1. LaIrSiN [P4/nmm, No. 129], O_N, on 1 of 8 sublattice sites: DFT-r2SCAN substitutional energy -2.57 eV
2. RaAgPoF [P4/nmm, No. 129], (101) surface, film thickness 8.4 Å: DFT-PBEsol surface formation energy 0.41 J/m^2
3. ZrIrCoZn intermetallic [F4̄3m, No. 216], Pt_Ir, on 1 of 8 sublattice sites: DFT-PBEsol (remark: doubtful) total spin magnetic moment of the cell 0.259 μ_B
4. In₄GeSb₂S [Fmm2, No. 42]: BEEF-vdW computed electronic band gap 0.00 eV
5. lead tetraborate [Pmn2₁, No. 31], In_Pb, on 1 of 4 sublattice sites: r²SCAN+rVV10 computed largest E_g near the Fermi energy 2.019 eV, computed highest occupied to lowest unoccupied eigenvalue gap 0.696 eV
6. Ca₆SSe₃Te₂ [C2/m, No. 12]: DFT-PBEsol ΔH_f -1.91 eV atom⁻¹
7. V₂Sn intermetallic [I4/mmm, No. 139], (101) surface, film thickness 12.1 Å: DFT-HSE06 DOS near E_F (about ±0.2 eV) 0.617 states/eV per atom
8. ordered PtSe₁.₆Te₀.₄ [P3m1, No. 156], Sb_Se (site 5 of 8), on 1 of 24 sublattice sites: r²SCAN+D3(BJ) DOS near E_F (about ±0.4 eV) 0.270 states/eV per atom
9. chromium disulfide [R3m, No. 160], free-standing 2D crystal, 3-layer: rVV10 energy of cleavage 0.48 J/m^2
10. SrRhCoO₆ (strontium rhodium cobalt oxide) [P312, No. 149], neutral Rhᵢ, supercell size: 27 atoms: SCAN (remark: doubtful: the average over energy may be far from the value at the Fermi level itself, and can even change the other way) DOS near E_F (about ±0.4 eV) 0.481 states/eV per atom, spin polarisation of the electronic states near the Fermi level -29.72 %
11. ordered Sc₀.₅Al₀.₅N [P3m1, No. 156]: PET-OMat-S (machine-learned potential) V/N 12.6 Å³/atom
12. TaIrSi (tantalum iridium silicide) [P2₁/m, No. 11], Bi_Si (next to 5 Ir and 4 Ta), on 1 of 12 sublattice sites: DFT-r2SCAN DOS near E_F (about ±0.4 eV) 0.353 states/eV per atom